formula, symmetry, system, method, median free path (heat carriers) [nm], median speed (heat carriers) [km/s], median lifetime (heat carriers) [ps]
aluminium fluoride, Cmcm, at T = 300 K, DFT (r2SCAN), 9.7, 3.3, 3.7
BaMgO7Te2, Ama2, at T = 600 K, DFT (r2SCAN), 12, 2.6, 4.3